First-principles data

## O in place of N at the interface of Pd(001) on GaN(0001), 1.42×10¹⁴ per cm²
hybrid DFT (HSE06) results
remark: the reference site may not be converged; a lone dopant may differ; an idealized interface; the same calculation in r2SCAN failed its lab check on Si and Ge
impurity segregation energy (interface minus bulk GaN): -1.77 eV

## Pm-3m Ti3AlC(100) on P63/mmc AgAlO2(10-10)
r²SCAN+rVV10 with HSE06 band edges results
remark: this method failed a lab check: a barrier's change between two metals on one substrate
electron barrier height: 0.98 eV
hole barrier height: 1.89 eV